{"formula": "amorphous InGaZnO4 (cooled at 3 K/ps)", "case": "O atom (bonded to 3 In and 1 Ga; 2.72 Å from the defect) at an O vacancy holding one H (charge -1; as H on metal; the missing O was bonded to 1 In, 1 Ga and 2 Zn; nearest metals Ga at 1.2 Å, Ga at 1.7 Å, Ga at 2.8 Å, Zn at 3.0 Å and In at 3.3 Å)", "xc": "r2SCAN", "remark": "such values missed their lab check; a learned potential made the glass; it may ionize in a larger cell; metals trap two of the electrons, and in HSE06 such forms are almost never as stable as charge +1; the sign means little, as η is near 1", "quadrupole coupling C_Q of ¹⁷O [MHz]": 1.90, "field-gradient asymmetry η": 0.98}